First-principles data

When HF/α-cristobalite SiO2(101) with 4.9 F nm⁻² (undissociated, 0.61 molecules/nm²) is calculated with RPA+rSE@PBEsol//r2SCAN+rVV10 (remark: not checked against measurements), the E_ad (negative values indicate attraction to the surface) is -0.23 eV.